## In2Ga3Al3P8 [Pm], Pb replacing Al (Pb_Al) (site 2 of 3), 1 in every 6 substituted
r2SCAN meta-GGA results
lattice constant a: 6.916 Å
lattice constant b: 3.964 Å
lattice constant c: 13.17 Å
mean distance from the doped site to its 4 nearest neighbours: 2.663 Å
change in volume per atom: 2.576 %